Crystal  Case  Method  Remark  Average bond length for the stretching mode [Å]  k∥ (Cartesian, interatomic, along the bond) [eV/Å²]  Share of the assigned vibration in the band [%]
amorphous SiO2 with 4.1 OH per nm²  band of the O-C stretch of CH3 bonded to O (mixed with the skeletal bend at Si bonded to C and three O; Si-O stretch of O bonded to C and Si; the higher in wavenumber of 2 such; one mode per cell) at the reacting site after the step O-H* + SiPh(OMe)3 → O-SiPh(OMe)2* + MeOH, 1.5 nm² cell  r2SCAN+rVV10  one small patch, and a learned potential made the glass; the product may have lower forms  1.426  20.6  49